Within HISS, a Ge vacancy near the interface of HfO2 on Ge(001) (0.5 Å into the Ge from interface 1, the upper (001) face of Ge against HfO2, at a site bonded to 2 Ge + 2 O) (remark: one site in one model; includes a wider rearrangement of the stack; the same calculation in HSE06 missed its lab check) is found to have a (0/-1) charge transition level above the Ge VBM of 0.89 eV.
Within TASK, the Ge3≡Ge• center with its central Ge replaced by B near the interface between Al2O3 and Ge(001) (d = 0.5 Å into Ge, interface 2: lower Ge(001)/Al2O3) (remark: one site in one model; the same calculation in HSE06 missed its lab check) is found to have a (0/-1) charge transition level above the Ge VBM of 0.41 eV.
Within HISS, a single Ge vacancy in the near-interface region of GeO2 on (001)-oriented Ge (5.1 Å into the Ge from interface 1, at a site bonded to 4 Ge) (remark: one site in one model; one charge is only metastable; not converged with the cell's size; the same calculation in HSE06 missed its lab check) is found to have a (+1/0) charge transition level above the Ge VBM of -0.18 eV and a (-2/-3) charge transition level above the Ge VBM of 0.98 eV.